alpha-quartz SiO2 [P3221], As on Si's site next to a vacancy of Si, charge 0, spin 1/2, about C1 symmetry, nucleus: O with 2 Si at 1.67 Å, part of the defect, 2.88 Å from the atom with the most spin
functional: hybrid DFT (HSE06)
principal ¹⁷O hyperfine value (smallest in size): -0.07 MHz
principal ¹⁷O hyperfine value (middle in size): 0.89 MHz
principal ¹⁷O hyperfine value (largest in size): 0.95 MHz
core-polarization part of the isotropic ¹⁷O hyperfine coupling: -0.03 MHz

(100) silicon with a 2×1 dimer reconstruction and every dimer atom singly F-terminated, etch step (*Si)2(*SiF)SnF + HF(g) → (*Si)2SnF2 + *SiHF (HF breaking the Sn-Si dimer bond; Sn in place of the reacting Si atom), 1.18 nm² cell
functional: r²SCAN+rVV10
change in the cell's outward dipole (at the transition state, from the surface before the step): 0.13 e Å
Hirshfeld charge of the reacting Sn atom (at the transition state): 0.41 e
Hirshfeld charge of the reacting Si atom (at the transition state): 0.14 e
Hirshfeld charge of the reacting F atom (at the transition state): -0.12 e
Hirshfeld charge of the reacting H atom (at the transition state): 0.07 e
change in the cell's outward dipole (with the products adsorbed, from the surface before the step): 0.01 e Å